Simulation summary

[r2SCAN+U shifted to the HSE06 gap] rhombohedral CoZrF6 in R-3, rhombohedral: photon energy at which the direct absorption coefficient reaches 1 μm⁻¹ = 6.00 eV, computed absorption edge offset above E_g = 0.89 eV, photon energy at which the direct absorption coefficient reaches 10 μm⁻¹ = 6.22 eV, 589 nm absorption coefficient due to k-conserving transitions = 0.00 per μm, ideal solar cell efficiency for a 0.5 μm thick absorber with direct absorption only = 0.0 %
[r2SCAN shifted to the HSE06 gap] Ba2SrTi3O9 in Cmm2: photon energy at which the direct absorption coefficient reaches 1 μm⁻¹ = 3.80 eV, computed absorption edge offset above E_g = 0.47 eV, photon energy at which the direct absorption coefficient reaches 10 μm⁻¹ = 4.19 eV, 589 nm absorption coefficient due to k-conserving transitions = 0.00 per μm, ideal solar cell efficiency for a 0.5 μm thick absorber with direct absorption only = 0.4 %
[r2SCAN+U shifted to the HSE06 gap] Ge3MoF9 in Cc, monoclinic: photon energy at which the direct absorption coefficient reaches 1 μm⁻¹ = 4.41 eV, computed absorption edge offset above E_g = 0.20 eV, photon energy at which the direct absorption coefficient reaches 10 μm⁻¹ = 5.13 eV, 589 nm absorption coefficient due to k-conserving transitions = 0.00 per μm, ideal solar cell efficiency for a 0.5 μm thick absorber with direct absorption only = 0.0 %
[r2SCAN shifted to the HSE06 gap] Cs2Hg3F8 in C2/m: photon energy at which the direct absorption coefficient reaches 1 μm⁻¹ = 4.58 eV, computed absorption edge offset above E_g = 0.78 eV, photon energy at which the direct absorption coefficient reaches 10 μm⁻¹ = 5.72 eV, 589 nm absorption coefficient due to k-conserving transitions = 0.00 per μm, ideal solar cell efficiency for a 0.5 μm thick absorber with direct absorption only = 0.0 %
[r2SCAN+rVV10 shifted to the HSE06 gap] Sr2(O2)Br3 in C2/m, monoclinic: photon energy at which the direct absorption coefficient reaches 1 μm⁻¹ = 3.37 eV, computed absorption edge offset above E_g = 0.02 eV, photon energy at which the direct absorption coefficient reaches 10 μm⁻¹ = 7.31 eV, 589 nm absorption coefficient due to k-conserving transitions = 0.00 per μm, ideal solar cell efficiency for a 0.5 μm thick absorber with direct absorption only = 1.1 %
[r2SCAN+rVV10 shifted to the HSE06 gap] C10H18Al2N2O12 in C2, monoclinic: photon energy at which the direct absorption coefficient reaches 1 μm⁻¹ = 6.97 eV, computed absorption edge offset above E_g = 0.35 eV, photon energy at which the direct absorption coefficient reaches 10 μm⁻¹ = 7.41 eV, 589 nm absorption coefficient due to k-conserving transitions = 0.00 per μm, ideal solar cell efficiency for a 0.5 μm thick absorber with direct absorption only = 0.0 %
[r2SCAN+rVV10 shifted to the HSE06 gap] C17H15CuNO4 in P-1, triclinic: photon energy at which the direct absorption coefficient reaches 1 μm⁻¹ = 3.77 eV, computed absorption edge offset above E_g = 0.43 eV, photon energy at which the direct absorption coefficient reaches 10 μm⁻¹ = 4.47 eV, 589 nm absorption coefficient due to k-conserving transitions = 0.00 per μm, ideal solar cell efficiency for a 0.5 μm thick absorber with direct absorption only = 0.3 %
[r2SCAN shifted to the HSE06 gap] Ca3P3N7 in P2/c: photon energy at which the direct absorption coefficient reaches 1 μm⁻¹ = 4.79 eV, computed absorption edge offset above E_g = 0.18 eV, photon energy at which the direct absorption coefficient reaches 10 μm⁻¹ = 5.48 eV, 589 nm absorption coefficient due to k-conserving transitions = 0.00 per μm, ideal solar cell efficiency for a 0.5 μm thick absorber with direct absorption only = 0.0 %
[r2SCAN+U shifted to the HSE06 gap] K3Mg2MnF9 in P-3m1, trigonal: photon energy at which the direct absorption coefficient reaches 1 μm⁻¹ = 8.57 eV, computed absorption edge offset above E_g = 2.74 eV, photon energy at which the direct absorption coefficient reaches 10 μm⁻¹ = 9.50 eV, 589 nm absorption coefficient due to k-conserving transitions = 0.00 per μm, ideal solar cell efficiency for a 0.5 μm thick absorber with direct absorption only = 0.0 %
[r2SCAN shifted to the HSE06 gap] Tm3GaO6 in Cmc21, orthorhombic (remark: 4f levels left out): photon energy at which the direct absorption coefficient reaches 1 μm⁻¹ = 5.54 eV, computed absorption edge offset above E_g = 0.20 eV, photon energy at which the direct absorption coefficient reaches 10 μm⁻¹ = 6.26 eV, 589 nm absorption coefficient due to k-conserving transitions = 0.00 per μm, ideal solar cell efficiency for a 0.5 μm thick absorber with direct absorption only = 0.0 %
[r2SCAN+U+rVV10 shifted to the HSE06 gap] MgMnInCl5 in C2/c, monoclinic: photon energy at which the direct absorption coefficient reaches 1 μm⁻¹ = 4.50 eV, computed absorption edge offset above E_g = 0.23 eV, photon energy at which the direct absorption coefficient reaches 10 μm⁻¹ = 4.80 eV, 589 nm absorption coefficient due to k-conserving transitions = 0.00 per μm, ideal solar cell efficiency for a 0.5 μm thick absorber with direct absorption only = 0.0 %
[r2SCAN shifted to the HSE06 gap] Lu3NbO7 in P-1, triclinic: photon energy at which the direct absorption coefficient reaches 1 μm⁻¹ = 4.62 eV, computed absorption edge offset above E_g = 0.30 eV, photon energy at which the direct absorption coefficient reaches 10 μm⁻¹ = 5.11 eV, 589 nm absorption coefficient due to k-conserving transitions = 0.00 per μm, ideal solar cell efficiency for a 0.5 μm thick absorber with direct absorption only = 0.0 %
[r2SCAN shifted to the HSE06 gap] Cs3(B12H12)I in R-3m: photon energy at which the direct absorption coefficient reaches 1 μm⁻¹ = 5.78 eV, computed absorption edge offset above E_g = 0.09 eV, photon energy at which the direct absorption coefficient reaches 10 μm⁻¹ = 6.40 eV, 589 nm absorption coefficient due to k-conserving transitions = 0.00 per μm, ideal solar cell efficiency for a 0.5 μm thick absorber with direct absorption only = 0.0 %
[r2SCAN+rVV10 shifted to the HSE06 gap] BaRe2O8 in P-3m1: photon energy at which the direct absorption coefficient reaches 1 μm⁻¹ = 5.48 eV, computed absorption edge offset above E_g = 0.01 eV, photon energy at which the direct absorption coefficient reaches 10 μm⁻¹ = 5.65 eV, 589 nm absorption coefficient due to k-conserving transitions = 0.00 per μm, ideal solar cell efficiency for a 0.5 μm thick absorber with direct absorption only = 0.0 %
[r2SCAN shifted to the HSE06 gap] NpPO4 in P21/c: photon energy at which the direct absorption coefficient reaches 1 μm⁻¹ = 3.95 eV, computed absorption edge offset above E_g = 0.02 eV, photon energy at which the direct absorption coefficient reaches 10 μm⁻¹ = 6.24 eV, 589 nm absorption coefficient due to k-conserving transitions = 0.00 per μm, ideal solar cell efficiency for a 0.5 μm thick absorber with direct absorption only = 0.0 %
[r2SCAN shifted to the HSE06 gap] Rb3YTa2O8 in P-3m1, trigonal: photon energy at which the direct absorption coefficient reaches 1 μm⁻¹ = 6.19 eV, computed absorption edge offset above E_g = 0.30 eV, photon energy at which the direct absorption coefficient reaches 10 μm⁻¹ = 6.74 eV, 589 nm absorption coefficient due to k-conserving transitions = 0.00 per μm, ideal solar cell efficiency for a 0.5 μm thick absorber with direct absorption only = 0.0 %